An O atom (bonded to 1 In, 1 Ga and 1 Zn; to 1 In, 1 Ga and 2 Zn without the defect; 3.47 Å from the defect) at an O vacancy holding one H (charge +1; as H on metal; the missing O was bonded to 1 In and 2 Zn; nearest metals Zn at 1.8 Å, In at 2.2 Å, Zn at 2.3 Å, In at 2.8 Å and Ga at 3.1 Å) in amorphous InGaZnO4 (cooled at 270 K/ps) was studied in HSE06 on r²SCAN geometries (remark: such values missed their lab check; a learned potential made the glass; includes a lasting rearrangement of the glass), where its quadrupole coupling C_Q of ¹⁷O equals 4.16 MHz.